Calculated properties

| formula | space group | system | method | mean isomer shift δ with respect to CaSnO3 or SnO2 [mm/s] |
|---|---|---|---|---|
| La2Ni3RhSn4 | P-4m2 | 119Sn Mössbauer spectrum | DFT-r2SCAN | 1.70 |
| La2Rh4Sn3As | P-4m2 | 119Sn Mössbauer spectrum | DFT-r2SCAN | 1.71 |
| Y2Ni4ZnSn3 | P-4m2 | 119Sn Mössbauer spectrum | DFT-r2SCAN | 1.62 |
| La3Pd2Sn4 | C2/m | 119Sn Mössbauer spectrum | DFT-r2SCAN | 1.94 |
| LaRh4Sn6 | I-42m | 119Sn Mössbauer spectrum | DFT-r2SCAN | 1.87 |
| Sn3Bi | P4/mmm | 119Sn Mössbauer spectrum | r²SCAN+rVV10 | 2.49 |
| Ba3Al2Sn3 | Cmcm | 119Sn Mössbauer spectrum | DFT-r2SCAN | 2.01 |
| SrNiSn3 | Pmn21 | 119Sn Mössbauer spectrum | DFT-r2SCAN | 2.24 |
| Sr3Au2Sn3 | Cmcm | 119Sn Mössbauer spectrum | DFT-r2SCAN | 2.00 |
| AgSn3Se4 | I4/mmm | 119Sn Mössbauer spectrum | r²SCAN+rVV10 | 3.34 |
| Th5Sn4 | P63/mcm | 119Sn Mössbauer spectrum | DFT-r2SCAN | 1.89 |
| Ca2Pt2ZnSn3 | Cm | 119Sn Mössbauer spectrum | DFT-r2SCAN | 1.84 |
| Ca2Cu4GaSn3 | P-4m2 | 119Sn Mössbauer spectrum | DFT-r2SCAN | 1.82 |
| AgMgSn2Te4 | P2/m | 119Sn Mössbauer spectrum | r²SCAN+rVV10 | 3.23 |
| HfNb6Sn6 | P6/mmm | 119Sn Mössbauer spectrum | DFT-r2SCAN | 1.78 |
| Th2Cd3Sn3 | Pmmm | 119Sn Mössbauer spectrum | DFT-r2SCAN | 2.25 |
| Ga2Sn2Se5 | Pna21 | 119Sn Mössbauer spectrum | r²SCAN+rVV10 | 3.43 |
| Ba2Au5Sn3 | Ibam | 119Sn Mössbauer spectrum | DFT-r2SCAN | 1.99 |
| AgSn2SbSe4 | P2/m | 119Sn Mössbauer spectrum | r²SCAN+rVV10 | 3.56 |
| Sc2Ti3Sn4 | P21/c | 119Sn Mössbauer spectrum | DFT-r2SCAN | 1.78 |
| La9Sn3N2 | P-3m1 | 119Sn Mössbauer spectrum | DFT-r2SCAN | 1.77 |
| Pd4Sn3Si | Pm | 119Sn Mössbauer spectrum | DFT-r2SCAN | 1.97 |
| Sr2Rh4CuSn3 | P-4m2 | 119Sn Mössbauer spectrum | DFT-r2SCAN | 1.74 |
| Ba2Pt4GaSn3 | P-4m2 | 119Sn Mössbauer spectrum | DFT-r2SCAN | 1.79 |
| RbSn3As3 | Pnma | 119Sn Mössbauer spectrum | r²SCAN+rVV10 | 2.26 |
| Sr2PtSn3 | Cm | 119Sn Mössbauer spectrum | DFT-r2SCAN | 2.10 |
| AgMn3Sn2S8 | R3m | 119Sn Mössbauer spectrum | DFT-r2SCAN | 1.60 |
| Y4RhSnGe4 | C2/m | 119Sn Mössbauer spectrum | DFT-r2SCAN | 2.19 |
| SrMg2Sn2 | P4/nmm | 119Sn Mössbauer spectrum | DFT-r2SCAN | 1.93 |
| Sr2PdPt4Sn3 | P-4m2 | 119Sn Mössbauer spectrum | DFT-r2SCAN | 1.70 |
| Y4CoSn8 | Pmm2 | 119Sn Mössbauer spectrum | DFT-r2SCAN | 2.07 |
| LaYRu2Sn2 | Cm | 119Sn Mössbauer spectrum | DFT-r2SCAN | 1.80 |